crystal & symmetry & case & method & remark & result \\
\hline
a-Zr$_{2}$Al$_{2}$O$_{7}$ & - & one Ar atom, at one cell's bottleneck, in a ring of 4 Al, 1 Zr and 5 O atoms, centred 1.76 Å from the nearest atom of the undisturbed glass, closest contact Ar to O 2.34 Å, at the transition state & r2SCAN+rVV10 & a learned potential made the glass; bonds of the glass change; a lower path may be missing & Bader charge on Ar -0.05 e; maximum host-atom displacement 0.67 angstrom; glass-network distortion energy ΔE$_{dist}$ 2.63 eV \\
cubic AuAl$_{2}$ & Fm-3m & Ar interstitial, other low-energy position, Ar in place of a host Al pushed off-site, Ar neighbors Au ×4 and Al ×7, Ar offset 0.39 Å from the nearest regular Al lattice site & DFT-r2SCAN & - & Bader charge on Ar -0.13 e; V$_{Bader}$(Ar) 18.2 Å^3 \\
a-MgAl$_{2}$O$_{4}$ & - & one Ar atom, at one cell's bottleneck, in a ring of 4 Al, 1 Mg and 5 O atoms, centred 1.36 Å from the nearest atom of the undisturbed glass, closest contact Ar to O 2.37 Å, at the transition state & r2SCAN+rVV10 & a learned potential made the glass; bonds of the glass change; a lower path may be missing & Bader charge on Ar -0.08 e; maximum host-atom displacement 1.71 angstrom; glass-network distortion energy ΔE$_{dist}$ 2.64 eV; strain energy remaining after removal of the gas 1.12 eV \\
a-Y$_{2}$Si$_{2}$O$_{7}$ & - & one Ar atom, at rest in the lowest-energy site of one cell, centered 2.44 Å from the nearest atom of the pristine glass, shortest contact Ar–O 2.68 Å & r2SCAN+rVV10 & a learned potential made the glass & Bader charge on Ar -0.02 e; maximum host-atom displacement 0.24 angstrom; glass-network distortion energy ΔE$_{dist}$ 0.23 eV \\